Compound; System; Functional; Ev of the slab's upper half relative to E_vac [eV]; Lowest empty level of the top half of the slab, measured from vacuum [eV]
hydroxylated monoclinic HfO₂(001), with 7.6 bridging OH per nm², after replacing 1.9 OH per nm² by Br; 1.05 nm² slab cell; r²SCAN+rVV10; -6.86; -2.69